Pb16MnTi15O48 (Fm-3m)
functional: r²SCANh
calculated density: 8.29 g cm⁻³
E_compound − E_competing phases: 35 meV/atom

hexagonal boron nitride
functional: r²SCAN+rVV10
calculated density: 2.34 g cm⁻³
E_compound − E_competing phases: -1248 meV/atom
energy of cohesion: 6.94 eV per atom
measured: density = 2.2 g/cm³ (hexagonal), cohesive energy = 6.6 eV per atom (hexagonal)

TiTa3C4 (Pm-3m)
functional: DFT (r2SCAN)
calculated density: 12.18 g cm⁻³
E_compound − E_competing phases: 0 meV/atom
energy of cohesion: 8.16 eV per atom
total density of states (TDOS) at EF: 0.29 per eV per atom

SnNb16V15O80 (Cm)
functional: DFT (r2SCAN)
calculated density: 3.26 g cm⁻³
E_compound − E_competing phases: 27 meV/atom
energy of cohesion: 6.26 eV per atom
total density of states (TDOS) at EF: 0.15 per eV per atom